DFT results

With LAK on r2SCAN geometries, we obtain for an In atom (bonded to 5 O; 3.53 Å from the defect) at interstitial H (charge +1; as a hydroxyl; nearest metals Zn at 2.2 Å, Zn at 2.4 Å, In at 2.5 Å, Ga at 2.7 Å and Ga at 2.8 Å) in amorphous InGaZnO4 (remark: such values missed their lab check, which had only other elements; a learned potential made the glass) a ¹¹⁵In quadrupolar coupling constant C_Q of -266 MHz.
Calculations on an In atom (bonded to 5 O and 1 H; to 6 O without the defect; 2.11 Å from the defect) at an O vacancy holding one H (charge +1; as H on metal; the missing O was bonded to 2 In, 1 Ga and 1 Zn; nearest metals In at 2.1 Å, Zn at 2.2 Å, In at 2.2 Å, Ga at 2.5 Å and Zn at 3.0 Å) in amorphous In-Ga-Zn oxide (In:Ga:Zn = 2:1:1) with HSE06 on r2SCAN geometries (remark: such values missed their lab check, which had only other elements; a learned potential made the glass) yield a ¹¹⁵In quadrupolar coupling constant C_Q of 290 MHz.